Calculated properties

Mo (space group Im-3m), cleavage through a sheet of Cu on Mo sites in the (100) plane, 2.52 Cu per nm² or 1 per 4 primitive cells of the plane, neutral cell, cut between atomic planes 1.58 Å apart by r2SCAN+rVV10 on r2SCAN geometries (remark: not checked against measurements; r2SCAN probably overstates the clean faces' magnetism) -> rigid ΔW_sep per Cu atom (doped minus pure crystal) -2.21 eV, maximum traction under rigid separation (estimated at the r2SCAN peak-traction opening) 40.7 GPa, relative shift of the maximum traction from the pure-crystal value, estimated at the opening of maximum traction in r2SCAN -8.7 %